Computed values

- Hf$_{3}$TaNi$_{2}$ (110) surface in Fmm2, 4.4 Å film: HSE06 DOS within ~0.2 eV of E$_{F}$ 0.953 states/eV per atom